Calculated properties

When the (110) facet of strontium polonide (SrPo) (space group Fm-3m) (11.9-Å-thick slab) is calculated with DFT-r2SCAN, the ionization energy is 4.1 eV. When HfAlC2 (space group P4/mmm) is calculated with DFT-r2SCAN, the density of electronic states g(E) within roughly 0.2 eV on either side of the Fermi level is 0.587 states/eV per atom and the average Fermi velocity is 4.459 10⁵ m/s. We ran DFT-r2SCAN on neutral H in an interstitial position (H_i) in Pb3Sn2S5 (space group Immm) (30-atom supercell) and found that its maximum host-atom displacement is 0.519 Å. When Zr2CoNiPd2Ge3 (space group Amm2) is calculated with DFT-HSE06, the density of electronic states g(E) within roughly 0.4 eV on either side of the Fermi level is 0.433 states/eV per atom. When CoIr3Sb4P4 (space group P1) is calculated with PET-OMat-S+D3(BJ) (machine-learned potential), the volume per atom is 18 Å³/atom. We ran DFT-PBEsol on Sr2Te5Se (space group Cmm2) (remark: doubtful) and found that its εs is 35. When a neutral Sn vacancy in a sheet of LiSnBr3 (20-atom cell) is calculated with DFT-r2SCAN (remark: doubtful), the ionization energy is 6.3 eV. When the (110) facet of strontium zirconium trioxide (SrZrO3) (space group C2/c) (11.1-Å-thick slab) is calculated with DFT-PBEsol, the ionization energy is 4.7 eV. When a sheet of MoTlOCl4 (space group C2) (1 layer) is calculated with HSE12s, the electron affinity is 5.4 eV. We ran DFT-HSE06 on In6GaP4As3 (space group Cm) and found that its computed largest eigenvalue gap in the neighborhood of the Fermi level is 0.807 eV and its computed energy separation between the highest filled and lowest empty states is 0.807 eV. When an AgSbSe(010) slab (space group Pnma) (4.3-Å-thick slab) is calculated with HISS+SOC, the computed band-gap energy is 0.9 eV. When F at the C position (FC) in trinickel carbide (Ni3C) (space group R-3c) (on 1 of 8 sublattice sites) is calculated with DFT-r2SCAN, the substitution energy E_sub is 0.5 eV. We ran WC on a Sr2CuGa(11-20) slab (space group R3m) (6.5-Å-thick slab) and found that its density of electronic states g(E) within roughly 0.2 eV on either side of the Fermi level is 0.769 states/eV per atom. When Cs2Bi2O5 (space group P1) is calculated with DFT-PBEsol, the cell length a is 5.898 Å, the b lattice parameter is 6.641 Å, the lattice constant c is 6.914 Å, the density ρ is 6.045 g/cm³, the average distance from each atom to its closest neighbor is 2.282 Å and the mean bond length at the Cs site for 4-fold coordination is 3.036 Å. When Cl at the O position (ClO) in CsCoC4O4 (space group I-4) (on 1 of 16 sublattice sites) is calculated with DFT (LDA), the total spin moment ms of the cell is 1.001 Bohr magnetons and the highest spin moment of any atom is 0.303 Bohr magnetons. When a Sc6Sb5Te(010) slab (space group C2/m) (12.3-Å-thick slab) is calculated with DFT-r2SCAN, the density of electronic states g(E) within roughly 0.2 eV on either side of the Fermi level is 0.412 states/eV per atom.